{"formula": "Zr₈Ga₄CN₃", "sg": "No. 164", "case": "neutral V_{N}, μ_N at the N-rich limit", "xc": "r2SCAN", "defect formation energy [eV]": 4.78}
{"formula": "rhombohedral ZnIn₂S₄", "case": "neutral V_{S}, μ_S at the S-rich limit", "xc": "r2SCAN+rVV10", "defect formation energy [eV]": 1.74}
{"formula": "LiAgGa₂Te₄", "sg": "No. 82", "case": "neutral V_{Ag}, μ_Ag at the Ag-rich limit", "xc": "r2SCAN+rVV10", "defect formation energy [eV]": 0.74}
{"formula": "BaPd₂Zn₂", "sg": "No. 139", "case": "neutral V_{Zn}, μ_Zn at the Zn-rich limit", "xc": "r2SCAN", "defect formation energy [eV]": 1.14}
{"formula": "NaInSn₂", "sg": "No. 19", "case": "neutral V_{In}, μ_In at the In-rich limit", "xc": "r2SCAN", "defect formation energy [eV]": 2.35}
{"formula": "Ti₂Nb₂GaC₃", "sg": "No. 194", "case": "neutral V_{C}, μ_C at the C-rich limit", "xc": "r2SCAN", "defect formation energy [eV]": 0.24}
{"formula": "MnCo₂Ga₃", "sg": "No. 123", "case": "neutral V_{Mn}, μ_Mn at the Mn-rich limit", "xc": "r2SCAN", "defect formation energy [eV]": 0.76}
{"formula": "Mg₂IrGa", "sg": "No. 194", "case": "neutral V_{Mg}, μ_Mg at the Mg-rich limit", "xc": "r2SCAN", "defect formation energy [eV]": 1.25}
{"formula": "CuZn₂GaTe₄", "sg": "No. 121", "case": "neutral V_{Te}, μ_Te at the Te-rich limit", "xc": "r2SCAN+rVV10", "defect formation energy [eV]": 3.02}
{"formula": "La2Pt4In3", "sg": "Cmce", "case": "neutral La vacancy, La-rich", "xc": "r2SCAN", "defect formation energy [eV]": 3.20}
{"formula": "TlBiSe2", "sg": "R-3m", "case": "neutral Se vacancy, Se-rich", "xc": "r2SCANh", "defect formation energy [eV]": 2.09}
{"formula": "spinel MgGa₂O₄", "case": "neutral V_{Ga}, μ_Ga at the Ga-rich limit", "xc": "r2SCAN", "defect formation energy [eV]": 10.15}
{"formula": "ZnHf3N2", "sg": "P63/mmc", "case": "neutral N vacancy, N-rich", "xc": "r2SCAN", "defect formation energy [eV]": 3.53}
{"formula": "half-Heusler MgPdSb", "sg": "No. 216", "case": "neutral V_{Sb}, μ_Sb at the Sb-rich limit", "xc": "r2SCAN", "defect formation energy [eV]": 2.63}
{"formula": "Ba₃SnN", "sg": "No. 194", "case": "neutral V_{N}, μ_N at the N-rich limit", "xc": "r2SCAN", "defect formation energy [eV]": 0.36}
{"formula": "Ag₂ZrTe₃", "sg": "No. 12", "case": "neutral V_{Te}, μ_Te at the Te-rich limit", "xc": "r2SCAN+rVV10", "defect formation energy [eV]": 2.30}
{"formula": "CuAu₄", "sg": "No. 166", "case": "neutral V_{Cu}, μ_Cu at the Cu-rich limit", "xc": "r2SCAN", "defect formation energy [eV]": 0.55}
{"formula": "orthorhombic InVO₄", "case": "neutral Vac_{V}, μ_V at the V-rich limit", "xc": "r2SCAN", "defect formation energy [eV]": 12.80}
{"formula": "YSbSe₃", "sg": "No. 11", "case": "neutral V_{Sb}, μ_Sb at the Sb-rich limit", "xc": "r2SCAN+rVV10", "defect formation energy [eV]": 2.63}
{"formula": "Zn₂PN₃", "sg": "No. 36", "case": "neutral V_{Zn}, μ_Zn at the Zn-rich limit", "xc": "r2SCAN", "defect formation energy [eV]": 4.60}
{"formula": "tetragonal LaVO4", "sg": "I41/amd", "case": "neutral O vacancy, O-rich", "xc": "r2SCAN", "defect formation energy [eV]": 5.68}
{"formula": "Sc₄Pd₃In", "sg": "No. 166", "case": "neutral V_{In}, μ_In at the In-rich limit", "xc": "r2SCAN", "defect formation energy [eV]": 1.70}
{"formula": "CuCdAlTe₃", "sg": "No. 8", "case": "neutral V_{Te}, μ_Te at the Te-rich limit", "xc": "r2SCAN+rVV10", "defect formation energy [eV]": 2.59}
{"formula": "MnIr₂", "sg": "No. 71", "case": "neutral V_{Ir}, μ_Ir at the Ir-rich limit", "xc": "r2SCAN", "defect formation energy [eV]": 1.74}